Calculated properties

Formula	Space group	Case	Method	Enthalpy of mixing [meV atom⁻¹]	Solid-solution interaction parameter W [eV per shared site]	Crystal density [g/cm³]	Unit-cell volume increase over the Vegard value [%]
Cu2HgGe0.6Sn0.4S4	I-42m	random alloy	r2SCAN	2.7	0.092	5.55	0.0